Formula; Space group; System; Method; Remark; Result; measured
Sc2MoN; P4mm, no. 99; -; r2SCAN; -; "density 5.39 g/cm³; energy above competing phases 30 meV/atom; cohesive energy 5.69 eV/atom; states at Fermi level 0.42 per eV per atom"; -
Fe4Co8Al3P; P4/mmm, no. 123; -; r2SCAN; -; "largest atomic moment 3.07 μB; magnetisation 1.42 T; size of the spin polarisation at Fermi level 100 %; lead of parallel spins over the best other order 81 meV per magnetic atom"; -
K2MgSiO4; C2221; -; r2SCAN; -; "density 2.70 g/cm³; energy above competing phases 10 meV/atom; cohesive energy 5.09 eV/atom"; -
Cu2Zn3O4; Cc, no. 9; -; r2SCAN; -; energy of formation -1.2 eV per atom; -
Ca5P3; Cmcm, no. 63; -; r²SCAN+rVV10; the magnetic order is undecided; "largest atomic moment 0.04 μB; magnetisation 0.04 T; size of the spin polarisation at Fermi level 67 %"; -
MgNi2Bi; P3, no. 143; -; r²SCAN+rVV10; the magnetic order is undecided; "largest atomic moment 0.80 μB; magnetisation 0.12 T; size of the spin polarisation at Fermi level 26 %; lead of parallel spins over the best other order 0.0 meV per magnetic atom"; -
Pd2InF7; P2_12_12, no. 18; -; r2SCAN; -; calculated band gap 1.5 eV; -
LaTa2NbN6; C2/m, no. 12; -; r2SCAN; -; net moment 0.0 μB per atom; -
Ta8MnB18; R-3m; double counting: fixed, bands: r2scan, kelvin: 600; r²SCAN+DMFT at 600 K with a fixed double counting; -; magnetic ions' share of the states at the poorer edge of the gap by DMFT, taken as 0 if there is no gap or a wide band sets it 0.00 %; -
Al2ZrS5; P-3m1, no. 164; -; r²SCAN+rVV10; -; "density 3.02 g/cm³; energy above competing phases 33 meV/atom; cohesive energy 5.03 eV/atom; states at Fermi level 0.11 per eV per atom"; -
ZnV3O4; Pm-3m; (201) surface; r2SCAN; -; surface energy 1.5 J/m²; -
Ba2Nb5O9; P4/mmm, no. 123; (2 0 1) face; r2SCAN; -; surface energy 1.5 J/m²; -
chromium arsenide; P4/nmm, no. 129; (0 0 1) face; r2SCAN; -; surface energy 0.8 J/m²; -
ZrV10O16; C222; -; r²SCAN+U; -; energy of formation -2.5 eV per atom; -
RbCeHgO3; C2/m, no. 12; -; r2SCAN; -; "density 5.87 g/cm³; energy above competing phases 138 meV/atom; cohesive energy 4.49 eV/atom"; -
HfGe3; Cmcm, no. 63; -; r2SCAN; -; "density 8.72 g/cm³; energy above competing phases 53 meV/atom; cohesive energy 4.81 eV/atom; states at Fermi level 0.24 per eV per atom"; -
Cu5GaO4; R-3m, no. 166; -; r2SCAN; -; volume 12 Å³ per atom; -
CoMo3Te4; P-1, no. 2; -; r²SCAN+rVV10; -; bulk modulus 50 GPa; -
La2CuGaAl6; P4mm, no. 99; -; r2SCAN; -; net moment 0.0 μB per atom; -
iron vanadate; Pc, no. 7; -; r²SCAN+U; -; calculated least direct gap 1.69 eV; FeVO4 (P-1): optical gap = 2.1 eV
La2Pd2S5; C2/m, no. 12; -; r²SCAN+rVV10; -; energy of formation -1.5 eV per atom; -
InSn3Sb; Cm, no. 8; -; r²SCAN+rVV10; -; "shear modulus 24 GPa; Young's modulus 60 GPa"; -
KNa2Sc2TiSe6; P-1, no. 2; -; r2SCAN; the magnetic order is undecided; "largest atomic moment 0.87 μB; magnetisation 0.04 T; size of the spin polarisation at Fermi level 100 %; lead of parallel spins over the best other order 0.0 meV per magnetic atom"; -
AuAl5Si4; Cmcm; -; r2SCAN; -; energy of formation 0.0 eV per atom; -
Sc3RhC4; Immm; -; r2SCAN; -; net moment 0.0 μB per atom; -
strontium iodide; P4_2/mnm, no. 136; -; r2SCAN; -; "density 3.84 g/cm³; energy above competing phases 20 meV/atom; cohesive energy 3.37 eV/atom"; SrI2 (Pbca): density = 4.55 g/cm³, cohesive energy = 225.5 kcal/mol
YNb3C3; P-31m; -; r2SCAN; -; "density 6.95 g/cm³; energy above competing phases 64 meV/atom; cohesive energy 7.18 eV/atom; states at Fermi level 0.28 per eV per atom"; -
Sn2NI; C2/c, no. 15; -; r²SCAN+rVV10; -; net moment 0.0 μB per atom; -
Mg5Au4Al11; C2/m, no. 12; -; r2SCAN; -; volume 18 Å³ per atom; -
ZnW2O5; P3m1; -; r2SCAN; -; calculated band gap 0.0 eV; -
La3Rh2Pt; Cmcm, no. 63; -; r2SCAN; -; volume 24 Å³ per atom; -
Ca2SbN3; C2/m, no. 12; -; r2SCAN; -; volume 13 Å³ per atom; -